Calculated properties

compound; symmetry; functional; electron effective mass [m_e]
ScSeF; P63/mmc; DFT (LDA); 0.28
Li₄K₂PSb; Pmm2; HISS+SOC; 0.31
Al₂GaIn₃As₆; P3m1; DFT-r2SCAN; 0.05
Cs₂TeI₄Cl₂; I4/mmm; DFT-PBEsol; 0.33
Fr3CsBr4Cl4; Amm2; DFT-r2SCAN; 1.34
Mn₃BeSe₄; Cm; HSEsol; 0.32
Mg2Cd2Hg2Te3S3; C2; DFT-PBEsol; 0.08
SnTl2Se2O8; R-3m; TM; 0.56
AuLiCl₂; I4̄2d; DFT-PBEsol; 0.38
B₄P₂AsSb; P4̄m2; HLE17; 0.35
InCu₂LaO₄; P3̄m1; AM05; 0.43
ZnCaSe₂; R3̄m; DFT-r2SCAN; 0.35